Computed values

We ran DFT-r2SCAN on tetragonal PaSiSe in I4/mmm and found that its volume is 21.4 Å³ per atom.
We ran DFT-r2SCAN on hexagonal Nb2ZnC in P63/mmc and found that its volume is 14.5 Å³ per atom.
We ran r²SCAN+rVV10 on trigonal HgSb2O6 in P-31m and found that its volume is 13.1 Å³ per atom.
We ran DFT-HSE06 on rhombohedral Ca7Sb8O27 in R3m and found that its volume is 13.1 Å³ per atom.